{"formula": "ordered Ga0.125Al0.875P", "sg": "Pm", "case": "substitutional S impurity at the P site (site 4 of 6), 1-in-16 replacement", "xc": "r2SCAN", "calculated largest gap near E_F [eV]": 2.063, "calculated HOMO-LUMO energy gap ΔE_HL [eV]": 0.000}